Calculations on the (11-20) surface of PtNi2Si4 [R-3m] (7.3 Å film) with GGA-PBEsol yield an electron work function of 5.0 eV.